* orthorhombic lead zirconium titanium oxide (Pb₂ZrTiO₆) in Pmm2, +0.75% biaxial strain parallel to (001): DFT (LDA) (remark: doubtful) harmonic mean of the directional hole effective masses 0.507 mₑ
* FePtNi14 in Amm2, -0.75% biaxial strain in the (100) plane: HISS computed band gap 0.00 eV